Mg-Pd-Cu-Sn compound MgPdCuSn (space group F-43m) | r2SCAN meta-GGA | shear modulus G 33.5 GPa | elastic modulus (E) 91.1 GPa | transverse contraction ratio 0.36 | mass density 7.96 g/cc | bulk modulus −V(∂P/∂V) 109 GPa | universal anisotropic index 4.5